DFT results

We ran rev-vdW-DF2//r2SCAN+rVV10 on hexafluorobutadiene adsorbed on β-Si3N4(0001) with 6.0 F and 6.0 NH per nm² (coverage 0.67 per nm², intact) (remark: not checked against measurements) and found that its adsorption energy (negative if bound) is -0.38 eV.

We ran r2SCAN+rVV10 on Al(NMe2)3 adsorbed on bare Co(0001) (coverage 0.68 per nm², intact) and found that its surface distortion energy is 0.32 eV, its adsorbate strain energy (distortion/interaction analysis) is 1.62 eV, its adsorbate-slab interaction energy, excluding deformation energies is -4.56 eV and its nonlocal dispersion component of E_ads is -0.98 eV.

We ran B2GP-PLYP-D3(BJ)//ωB97X-D3(BJ) on the gas-phase dissociative ionization e⁻ + CuCp(CO) → Cu(CO)⁺ + Cp + 2 e⁻ (remark: not checked against measurements) and found that its thermochemical threshold at 0 K is 10.67 eV.

When the reaction CH3(g) + H* → CH4(g) (abstraction by a radical) at a surface C atom at a step's edge on hydrogen-covered (0001) face of 4H-SiC with bilayer-high surface steps (2.62 nm² cell) is calculated with ωB97M-V//r2SCAN+rVV10 with a CCSD(T) cluster correction (remark: not checked against measurements), the adsorption energy before reaction (negative if bound) is -0.17 eV, the energy of reaction between isolated reactants and isolated products is -0.18 eV, the product-complex energy relative to the separated reactants (products adsorbed, not yet desorbed) is -0.34 eV and the desorption energy of the volatile product is 0.16 eV.

When F in place of O at the 180° domain wall on (100) in polar orthorhombic (Pca21) Hf0.5Zr0.5O2 (with the tetragonal pattern reversed and the polar layers in register, cations ordered in planes that alternate along c, charge +1, defect at (0.25, 0.75, 0.25) of the non-polar parent's cell, 3-fold O site, one defect per 51 Å² of wall) is calculated with r2SCAN on r2SCAN+rVV10 geometries (remark: not checked against measurements; uncorrected for its images' field, which can attract the wall), the defect–domain-wall binding energy (positive = attractive) is 0.305 eV and the abs(ΔE) between the two domains is 0.005 eV.

When gaseous GeF2(OH)2⁻ (doublet, anion of: difluorodihydroxygermane) is calculated with ωB97X-D3(BJ), the Ge–F distance (center to ligand) is 1.873 Å, the Ge–O distance (center to ligand) is 1.816 Å, the angle subtended at Ge by two F atoms is 171 °, the smallest ∠(F–Ge–O) is 92 °, the max. bond angle F-Ge-O is 94 ° and the angle subtended at Ge by two O atoms is 109 °.

We ran HSE06 hybrid DFT on P diffusing interstitially in cubic BAs (path: the lowest for long-range travel, charge -1) (remark: not checked against measurements) and found that its Em is 1.74 eV, its activation volume for migration (positive when the barrier increases with pressure) is 1.6 Å3, its minimum ∂Em/∂ε_biax over orientations, (001) plane, tensile strain positive is -32 meV/%, its rate of change of the diffusion barrier with equibiaxial tensile strain in the (001) plane, highest value over orientations is -17 meV/%, its smallest signed change in migration barrier per unit tensile strain over all orientations, uniaxial stress along [110] is -154 meV/% and its upper limit over orientations of the slope of hopping barrier versus tensile strain, uniaxial loading along [110] is 123 meV/%.

When an O atom (of a hydroxyl; neighbours In at 2.17 Å (which has 6 O), In at 2.25 Å (6 O), In at 2.29 Å (6 O); H at 0.967 Å; 0.97 Å from the defect) at interstitial H (charge +1; as a hydroxyl; nearest metals In at 2.7 Å, In at 2.7 Å, In at 2.8 Å, In at 3.2 Å and Ga at 3.4 Å) in amorphous In-Ga-Zn oxide (In:Ga:Zn = 2:1:1) is calculated with HSE06 on r2SCAN geometries (remark: such values missed their lab check; a learned potential made the glass), the ¹⁷O C_Q is -6.65 MHz and the quadrupolar asymmetry parameter ηQ is 0.49.

We ran RPBE on r2SCAN+rVV10 geometries on Re (single atom) / free-standing pristine 1L 1H-MoS₂ (remark: the same calculation in r2SCAN+rVV10 missed its lab check; a second code binds it more weakly; a lower state that displaces an atom of the sheet isn't counted) and found that its adsorption energy at the most stable site, relative to the isolated atom (positive = bound) is 1.79 eV.

We ran r2SCAN+rVV10 on MgCp2 adsorbed on bare Cu(111) (coverage 1.14 per nm², intact) (remark: partly dissociated, with a bond stretched by over 18%; at best metastable, as a reacted form is lower in r2SCAN+rVV10) and found that its min. d(Mg–Cu), adsorbate Mg to surface Cu is 2.59 Å, its min. d(C–Cu), adsorbate C to surface Cu is 2.27 Å, its largest-magnitude change in Mg-C bond length on adsorption (signed) is 1.266 Å and its largest change in d(C–C) from the free to the adsorbed molecule is -0.019 Å.

We ran ωB97M-V//ωB97X-D3(BJ) on the gas-phase dissociative ionization e⁻ + SiClBr3 → SiBr3 + Cl⁺ + 2 e⁻ (remark: not checked against measurements) and found that its thermochemical threshold at 0 K is 17.55 eV.

When oxygen vacancy near the interface of (0001)-oriented GaN with Al₂O₃ (2.7 Å into the amorphous Al2O3 from interface 1, the Ga face, (0001), of GaN against Al2O3, at a site bonded to 3 Al, Fermi level at the VBM of GaN, against O2 molecules) is calculated with r2SCAN meta-GGA (remark: one site in one model; a nearby site is lower; a lower state of another sort isn't counted; not checked against measurements), the defect formation energy in charge state 0 is 6.61 eV.